First-principles data

CuNi5B6 in Cm, No. 8
functional: HSE06
calculated bandgap: 0.00 eV

Ni2VPO7 in Cm, No. 8
functional: HISS
remark: without LO-TO splitting
highest Γ-point phonon frequency: 1132 1/cm

PtRh2Ga in Cmmm, No. 65
functional: HSE03
volume: 14.0 Å^3/atom

CaNbVO6 in Cm, No. 8
functional: PET-OMat-S+D3(BJ) (machine-learned potential)
volume: 13.2 Å^3/atom

AuInTe2 in P1, No. 1, -0.8% biaxial strain parallel to (001)
functional: HSE06
volume: 33.0 Å^3/atom

CaZnMo2O8 in I-4, No. 82
functional: PBEsol
average electron effective mass: 1.17 m_0

Ag2CuAl9 in P-3m1, No. 164
functional: r2SCAN-L
volume: 15.9 Å^3/atom

NaLaTi2O6 in C2/m, No. 12
functional: LDA
formation enthalpy: -3.24 eV/atom

KNa2BiBr6 in R3, No. 146, +1.6% biaxial strain in (0001), no Poisson relaxation
functional: MACE-MPA-0 (machine-learned potential)
remark: without LO-TO splitting
highest Γ-point phonon frequency: 153 1/cm

Nb5In in P4/mmm, No. 123
functional: PET-MAD-S 1.6 (machine-learned potential)
B0: 128 GPa

NaO3 in P21, No. 4
functional: r2SCAN
lowest ω_opt(Γ) (< 0 if imaginary): 80.79 1/cm

Mo2WH3 in Cmcm, No. 63
functional: r2SCAN+SOC
formation enthalpy: 0.07 eV/atom

Zr4CN3 in P2/m
functional: HSE06
formation enthalpy: -1.57 eV/atom

AcSCl in F-43m
functional: BLYP+SOC
volume: 31.0 Å^3/atom

Na2TiSe3 in Imm2, No. 44
functional: MACE-MPA-0 (machine-learned potential)
formation enthalpy: -1.08 eV/atom

B2 CoAl in Pm-3m
functional: vdW-DF-cx
remark: without LO-TO splitting
highest Γ-point phonon frequency: 339 1/cm